compound & symmetry & system & method & remark & result \\
\hline
Al(111) with 8.2 F/nm² on the terrace & - & etch step *AlF + *F → AlF2(g) (the Al is an adatom, and takes F from the terrace), 1.10 nm^2 surface supercell & RPBE//r²SCAN+rVV10 & not checked against measurements; other bonds change too & Ea from the initial state of the path 0.07 eV; reverse barrier from the adsorbed products 0.60 eV \\
InGaZnO4 & P2/m & Al on Ga's site next to interstitial F, Ga and Zn ordered in rows, charge +2, spin 3/2, about C1 symmetry, nucleus: O with 1 Ga at 1.84 Å and 1 Al at 1.96 Å, 3.74 Å from the atom with the most spin & r²SCAN on HSE06 geometries & in a test radical the isotropic part was over 25% off the all-electron value & ¹⁷O A_iso -26.2 MHz; anisotropic part b of the ¹⁷O hyperfine interaction (A∥ = a_iso + 2b) -29.6 MHz \\
amorphous In-Ga-Zn-O (In:Ga:Zn = 2:2:1) & - & O atom (bonded to 2 In and 1 Zn; 3.34 Å from the defect) at interstitial H (charge -1; as H on metal; nearest metals In at 1.7 Å, In at 3.1 Å, In at 3.2 Å, Ga at 3.4 Å and Ga at 3.5 Å) & LAK on r²SCAN geometries & such values missed their lab check; a learned potential made the glass; usually not the lowest form at this charge; includes a lasting rearrangement of the glass & oxygen-17 quadrupolar coupling C_Q 4.42 MHz \\
bare Co(0001) surface & - & Mo atom (bonded to 6 F) of intact adsorbed MoF6, surface coverage 1.19 nm⁻² & RPBE ΔSCF on r²SCAN+rVV10 geometries & its lab check passed, but had no case like this; its calibration, in a metal, may not carry over; at best metastable, as a reacted form is lower; about the mean of a spin-split line; less sure for a transition metal in a compound & Mo 3d5/2 XPS peak position on a Fermi-referenced binding-energy scale calibrated with one measured line 229.99 eV \\
the gas-phase dissociative ionization e⁻ + RhH(CO) → RhH + CO⁺ + 2 e⁻ & - & - & CCSD(T)//ωB97X-D3(BJ) & not checked against measurements; some of this molecule's thresholds have a large triples correction & thermochemical threshold at 0 K 16.14 eV \\
gas-phase dissociative ionization e⁻ + GaH3(PMe3) → GaH2(PMe3) + H⁺ + 2 e⁻ & - & - & CCSD(T)//ωB97X-D3(BJ) & not checked against measurements & thermochemical threshold at 0 K 17.06 eV \\
a-HfO2 with a surface OH coverage of 6.7 per nm² & - & reaction O-H* + Hf(NEtMe)4 → O-Hf(NEtMe)3* + HNEtMe (Hf(NEtMe)4 = tetrakis(ethylmethylamido)hafnium) at a full inhibitor layer of butanethiol (bound by BuSH + OH* → C4H9S* + H2O; 3.3 per nm²), less one molecule per cell,, simulation cell cross-section 1.19 nm² & r²SCAN+rVV10 & not checked against measurements; one patch of a glass that a learned potential made & ΔETS (vs. separated reactants) -0.99 eV; barrier height measured from the adsorbed state 0.15 eV; inhibitor-induced shift in transition-state energy (inhibited minus uninhibited surface, each at its best site) 1.16 eV; ΔE_rxn (separated reactants → adsorbed products) -1.68 eV; reaction energy including product desorption, relative to the separated reactants -1.40 eV \\
pristine Ru(0001) & - & reaction MoO2Cl2 → MoO2Cl* + Cl* at a full inhibitor layer of 3-hexyne (bound by hexyne → C6H9* + ½ H2; 3.2 per nm²), simulation cell cross-section 1.57 nm² & optB88-vdW//r²SCAN+rVV10 & not checked against measurements & ΔE_rxn (separated reactants → adsorbed products) 0.18 eV \\